the 8-formula-unit SrTiO3 perovskite supercell with 6 Zr substituted for Ti (one quasi-random cell, stress-free, space group P21, pseudocubic axes a ≤ b ≤ c) was studied in PBEsol on r2SCAN+rVV10 geometries (remark: not checked against measurements), where its mean Born dynamical charge of strontium in the a direction equals 2.53 e, its site-averaged b-axis Born effective charge of strontium equals 2.54 e, its mean cc component of the Born effective charge tensor of Sr equals 2.47 e, its mean Born dynamical charge of zirconium in the a direction equals 6.11 e, its site-averaged b-axis Born effective charge of zirconium equals 6.11 e and its mean cc component of the Born effective charge tensor of Zr equals 5.97 e.
Sr3Hf2O7 (Ruddlesden-Popper) (stress-free, space group Cmc21, the ideal Ruddlesden-Popper cell's axes a ≤ b) was studied in PBEsol on r2SCAN+rVV10 geometries (remark: not checked against measurements), where its mean Born dynamical charge of strontium in the a direction equals 2.42 e, its site-averaged b-axis Born effective charge of strontium equals 2.42 e, its mean cc component of the Born effective charge tensor of Sr equals 2.62 e, its mean Born dynamical charge of hafnium in the a direction equals 5.65 e, its site-averaged b-axis Born effective charge of hafnium equals 5.65 e and its mean cc component of the Born effective charge tensor of Hf equals 5.23 e.
Ruddlesden-Popper Sr2TiO4 ((001) film at +3% biaxial strain, space group Fmm2, the ideal Ruddlesden-Popper cell's axes a ≤ b) was studied in PBEsol on r2SCAN+rVV10 geometries (remark: not checked against measurements; functionals give different space groups), where its mean Born dynamical charge of strontium in the a direction equals 2.36 e, its site-averaged b-axis Born effective charge of strontium equals 2.36 e, its mean cc component of the Born effective charge tensor of Sr equals 2.74 e, its mean Born dynamical charge of titanium in the a direction equals 6.30 e, its site-averaged b-axis Born effective charge of titanium equals 6.30 e and its mean cc component of the Born effective charge tensor of Ti equals 5.30 e.
Ruddlesden-Popper Sr2TiO4 with 2 Sr replaced by K and 2 Ti replaced by Ta per 4 formula units (lowest arrangement found, stress-free, space group P4mm, the ideal Ruddlesden-Popper cell's axes a ≤ b) was studied in PBEsol on r2SCAN+rVV10 geometries (remark: not checked against measurements), where its mean Born dynamical charge of strontium in the a direction equals 2.40 e, its site-averaged b-axis Born effective charge of strontium equals 2.40 e, its mean cc component of the Born effective charge tensor of Sr equals 2.59 e, its mean Born dynamical charge of potassium in the a direction equals 1.11 e, its site-averaged b-axis Born effective charge of potassium equals 1.11 e and its mean cc component of the Born effective charge tensor of K equals 1.45 e.
Sr3Ti2O7 (Ruddlesden-Popper) ((001) film clamped to the lattice of LaNiO3, space group Ccce, the ideal Ruddlesden-Popper cell's axes a ≤ b) was studied in PBEsol on r2SCAN+rVV10 geometries (remark: not checked against measurements), where its mean Born dynamical charge of strontium in the a direction equals 2.45 e, its site-averaged b-axis Born effective charge of strontium equals 2.45 e, its mean cc component of the Born effective charge tensor of Sr equals 2.68 e, its mean Born dynamical charge of titanium in the a direction equals 7.30 e, its site-averaged b-axis Born effective charge of titanium equals 7.30 e and its mean cc component of the Born effective charge tensor of Ti equals 5.56 e.
Within PBEsol on r2SCAN+rVV10 geometries, perovskite-type SrSnO3 ((110) film at -2% biaxial strain, space group Pnma, pseudocubic axes a ≤ b) (remark: not checked against measurements) is found to have a mean Born dynamical charge of strontium in the a direction of 2.54 e, a site-averaged b-axis Born effective charge of strontium of 2.54 e, a mean cc component of the Born effective charge tensor of Sr of 2.49 e, a mean Born dynamical charge of tin in the a direction of 4.28 e, a site-averaged b-axis Born effective charge of tin of 4.28 e and a mean cc component of the Born effective charge tensor of Sn of 4.24 e.
Within PBEsol on r2SCAN+rVV10 geometries, perovskite SrTiO3:Sc,F (1 Sc_Ti + 1 F_O per 8 f.u.) (lowest arrangement found, stress-free, space group Cm, pseudocubic axes a ≤ b ≤ c) (remark: not checked against measurements) is found to have a mean Born dynamical charge of strontium in the a direction of 2.53 e, a site-averaged b-axis Born effective charge of strontium of 2.53 e, a mean cc component of the Born effective charge tensor of Sr of 2.57 e, a mean Born dynamical charge of titanium in the a direction of 6.84 e, a site-averaged b-axis Born effective charge of titanium of 6.84 e and a mean cc component of the Born effective charge tensor of Ti of 6.35 e.
Within PBEsol on r2SCAN+rVV10 geometries, perovskite-type SrTiO3 ((001) film clamped to the lattice of SrVO3, space group I4cm, pseudocubic axes a ≤ b) (remark: not checked against measurements) is found to have a mean Born dynamical charge of strontium in the a direction of 2.50 e, a site-averaged b-axis Born effective charge of strontium of 2.50 e, a mean cc component of the Born effective charge tensor of Sr of 2.63 e, a mean Born dynamical charge of titanium in the a direction of 7.22 e, a site-averaged b-axis Born effective charge of titanium of 7.22 e and a mean cc component of the Born effective charge tensor of Ti of 6.14 e.
perovskite SrTiO3:Ga,F (1 Ga_Ti + 1 F_O per 4 f.u.) (lowest arrangement found, stress-free, space group Pm, pseudocubic axes a ≤ b ≤ c) was studied in PBEsol on r2SCAN+rVV10 geometries (remark: not checked against measurements), where its mean Born dynamical charge of strontium in the a direction equals 2.49 e, its site-averaged b-axis Born effective charge of strontium equals 2.54 e, its mean cc component of the Born effective charge tensor of Sr equals 2.63 e, its mean Born dynamical charge of titanium in the a direction equals 6.69 e, its site-averaged b-axis Born effective charge of titanium equals 6.50 e and its mean cc component of the Born effective charge tensor of Ti equals 5.85 e.
perovskite-type SrZrO3 ((110) film at 0% biaxial strain, space group P-1, pseudocubic axes a ≤ b) was studied in PBEsol on r2SCAN+rVV10 geometries (remark: not checked against measurements), where its mean Born dynamical charge of strontium in the a direction equals 2.45 e, its site-averaged b-axis Born effective charge of strontium equals 2.51 e, its mean cc component of the Born effective charge tensor of Sr equals 2.51 e, its mean Born dynamical charge of zirconium in the a direction equals 5.94 e, its site-averaged b-axis Born effective charge of zirconium equals 5.93 e and its mean cc component of the Born effective charge tensor of Zr equals 5.94 e.
Within PBEsol on r2SCAN+rVV10 geometries, Sr3Zr2O7 (Ruddlesden-Popper) ((001) film at 0% biaxial strain, space group Cmc21, the ideal Ruddlesden-Popper cell's axes a ≤ b) (remark: not checked against measurements) is found to have a mean Born dynamical charge of strontium in the a direction of 2.41 e, a site-averaged b-axis Born effective charge of strontium of 2.41 e, a mean cc component of the Born effective charge tensor of Sr of 2.61 e, a mean Born dynamical charge of zirconium in the a direction of 5.85 e, a site-averaged b-axis Born effective charge of zirconium of 5.85 e and a mean cc component of the Born effective charge tensor of Zr of 5.34 e.
Within PBEsol on r2SCAN+rVV10 geometries, Sr5Ti4O13 (Ruddlesden-Popper) ((001) film at -0.5% biaxial strain, space group Ccce, the ideal Ruddlesden-Popper cell's axes a ≤ b) (remark: not checked against measurements) is found to have a mean Born dynamical charge of strontium in the a direction of 2.48 e, a site-averaged b-axis Born effective charge of strontium of 2.48 e, a mean cc component of the Born effective charge tensor of Sr of 2.66 e, a mean Born dynamical charge of titanium in the a direction of 7.22 e, a site-averaged b-axis Born effective charge of titanium of 7.22 e and a mean cc component of the Born effective charge tensor of Ti of 6.34 e.
Within PBEsol on r2SCAN+rVV10 geometries, a (111)-oriented SrTiO3/SrSnO3 perovskite superlattice (1 and 1 cation planes in turn, stress-free, space group P21/c, pseudocubic axes a ≤ b ≤ c) (remark: not checked against measurements) is found to have a mean Born dynamical charge of strontium in the a direction of 2.51 e, a site-averaged b-axis Born effective charge of strontium of 2.56 e, a mean cc component of the Born effective charge tensor of Sr of 2.56 e, a mean Born dynamical charge of tin in the a direction of 5.06 e, a site-averaged b-axis Born effective charge of tin of 5.07 e and a mean cc component of the Born effective charge tensor of Sn of 5.07 e.